Simulation summary

formula & symmetry & theory & remark & magnetization M [μB/atom] \\
\hline
alpha-GeTe & - & rev-vdW-DF2 & - & 0.00 \\
TlV2Te4 & C2/m & r²SCAN+rVV10 & the magnetic order is undecided & 0.00 \\
YBi2Cu2O4Se2 & I4/mmm & r²SCAN+rVV10 & - & 0.00 \\
Li2Mn4N3 & P2_1/c & DFT-r2SCAN & - & 0.00 \\
CsAsTeO6 & P312 & DFT-r2SCAN & - & 0.00 \\
AgCd2InS4 & Pmn2_1 & r²SCAN+rVV10 & - & 0.00 \\
NiZr2N2 & I4/mmm & DFT-r2SCAN & - & 0.00 \\
VMnGa5 & Cmmm & DFT-r2SCAN & - & 0.42 \\
Cu2As2O7 & C2/c & DFT-r2SCAN & - & 0.00 \\
V4SiTe4Se4 & F-43m & DFT-r2SCAN & - & 0.60 \\
Rb2CeO3 & Cmc2_1 & DFT-HSE06 & - & 0.00 \\
TiGe & Pnma & DFT-r2SCAN & - & 0.00 \\
Hf3SiC & Cmcm & DFT-r2SCAN & - & 0.00 \\
Nb6PtIn & Pm-3 & DFT-r2SCAN & - & 0.00 \\
Co3PdTe8 & P2/m & r²SCAN+rVV10 & the magnetic order is undecided & 0.32 \\
Ag2BeSiTe4 & I-4 & DFT-r2SCAN & - & 0.00 \\
Sr2FeN2 & P-1 & DFT-r2SCAN & the magnetic order is undecided & 0.08 \\
Sb2OSe2 & C2/m & vdW-DF3-opt2 & - & 0.00 \\
zincblende CdS & - & r²SCAN+rVV10 & - & 0.00 \\
Ag3NiF6 & P2_1/c & r²SCAN+U & - & 0.10 \\
La2PbTe & R-3m & r²SCAN+rVV10 & - & 0.00 \\
K3Au3As2 & R-3m & r²SCAN+rVV10 & - & 0.00 \\
Y2Te3 & Fddd & DFT-r2SCAN & - & 0.00 \\
zinc-blende BP & F-43m & DFT-HSE06 & - & 0.00 \\
ZrGeO3 & R-3 & HSE06+D3 & - & 0.00 \\
As2TeSe2 & P2_1/c & r²SCAN+rVV10 & - & 0.00 \\
Y3Ni6In2 & Im-3m & DFT-r2SCAN & - & 0.00 \\
Sb2Si3O9 & P6_3/m & r²SCAN+rVV10 & - & 0.00 \\
Sc2OS2 & C2/m & DFT-r2SCAN & - & 0.00 \\
chalcopyrite CuGaTe2 & - & HSE06+D3 & - & 0.00 \\
MoRu4Ga3 & I4/mmm & DFT-r2SCAN & - & 0.00 \\
BaSi4O9 & P-6c2 & DFT-r2SCAN & - & 0.00 \\